Simulation summary

According to mBEEF, a (0001) slab of VMo4 in R-3m, No. 166 (thickness t = 4.5 Å) (remark: doubtful: it includes the strain energy of another functional's geometry) has a surface formation energy of 3.08 J/m2. According to r2SCAN meta-GGA, Fe replacing Ru in Ru2CoNi2Al5 in P4/mmm, No. 123 (sublattice concentration 1/8) has a lattice parameter along the a axis of 2.951 Å, a cell parameter along the c axis of 14.18 Å, a mean dopant–neighbour distance over the 14 closest atoms of 2.738 Å and a change in average atomic volume of -0.069 %. At the r2SCAN+SOC level, Sn replacing In in Sr6In2NF in Fm-3m, No. 225 (sublattice concentration 1/8) (remark: doubtful) shows a DOS near E_F (about ±0.4 eV) of 0.568 states/eV per atom. At the DFT (PBEsol) level, a neutral vacancy on the Ru sublattice (5-fold site) in Zr2Ru12Si7 in P-6, No. 174 (42-atom simulation cell, with respect to the elemental phases) shows an energy of formation of 1.80 eV. According to PBE0, Ca4In8O15N in P1, No. 1 (remark: doubtful) has a calculated maximum gap around the Fermi energy of 2.697 eV. According to r2SCAN+D3(BJ), a neutral vacancy on the In sublattice (site 3 of 6) in a sheet of In6Ga2TeSe7 (32 atoms/cell) has a workfunction of 5.66 eV. At the r2SCAN meta-GGA level, a neutral Mg-on-Co antisite defect in MgRuCo2C in P4/mmm, No. 123 (30 atoms/cell) shows a DOS near E_F (about ±0.4 eV) of 0.575 states/eV per atom, a spin polarization ratio near the Fermi energy of -51.15 %, a net μ_spin per cell of 9.904 μ_B and a maximum atom-resolved spin moment of 1.324 μ_B. At the DFT-LDA level, a (010) slab of BaCuBiSe3 in P2_1/m, No. 11 (thickness t = 10.4 Å) shows a calculated electronic band gap of 0.80 eV. According to MS-B86bl, ZrAl8B18 in C2/m, No. 12 (close dopant pair) has a DOS near E_F (about ±0.4 eV) of 0.132 states/eV per atom. According to DFT (PBEsol), CaCuAu3Al8 in C2/m, No. 12 has an E_form of -0.34 eV per atom. At the DFT (PBEsol) level, a neutral native C interstitial in ZrTaC2 in C2/m, No. 12 (32-atom simulation cell, with respect to the elemental phases) shows an energy of formation of 3.99 eV. At the DFT (PBEsol) level, a neutral native O interstitial in BaRuPtO6 in P312, No. 149 (27 atoms/cell) shows a DOS near E_F (about ±0.4 eV) of 0.453 states/eV per atom, a spin polarization ratio near the Fermi energy of 32.28 %, a net μ_spin per cell of 5.946 μ_B and a maximum atom-resolved spin moment of 1.200 μ_B.